DFT-r2SCAN run on monoclinic AgInS2O8 [C2/m] finished: mean atomic volume = 13.5 Å³ per atom
PBEsol+SOC run on cubic VPd3 [Pm-3m], (001) in-plane biaxial strain of +1%, no out-of-plane cell relaxation finished: calculated band-gap energy = 0.00 eV
SevenNet-0 (machine-learned potential) run on cubic Mo12Al3Ir [Fm-3] finished: ΔH_f = -0.26 eV per atom
DFT (LDA) run on Y2ScAlN4 [C2/m], +1% uniaxial strain along [010] finished: mean atomic volume = 11.8 Å³ per atom